First-principles data

Formula & Symmetry & Case & Theory & Remark & Result \\
\hline
cubic boron arsenide & F$\bar{4}$3m, No. 216 & beryllium interstitial at the As-core 30-degree Shockley partial, Burgers vector 1/6⟨112⟩, line along ⟨110⟩, glide plane (111), core structure: glide set, with its core atoms paired along the line, one defect per 13.5 Å of line & r²SCAN & - & Be nearest-neighbour distance at the dislocation core (q = 0) 2.00 Å; Löwdin charge on Be at the dislocation core in charge state 0 1.49 e; core-centre distance of the minimum-energy site, charge 0 1.7 Å; ΔV/V (Voronoi) of its most favorable site in the clean core (q = 0) 3.6 % \\
cubic gallium arsenide & F$\bar{4}$3m, No. 216 & Ga-site Be at the Ga-core Frank partial dislocation of vacancy character, b = 1/3⟨111⟩, ξ = ⟨110⟩, SF plane (111), best core geometry from the search, supercell length 16.0 Å per defect along the line & r²SCAN & - & Be nearest-neighbour distance at the dislocation core (q = -1) 2.19 Å; Löwdin charge on Be at the dislocation core in charge state -1 1.38 e; core-centre distance of the minimum-energy site, charge -1 2.4 Å; ΔV/V (Voronoi) of its most favorable site in the clean core (q = -1) -3.2 % \\
interstitial Be impurity in carbon-doped silicon oxide (SiCOH) with 2 CH3 per 3 Si & - & q = 0, ensemble mean over amorphous models, lowest-energy site in each & r²SCAN & this method missed its lab check; the glass is a bond-switching model & shortest Be–X distance (X = any atom) 1.42 Å \\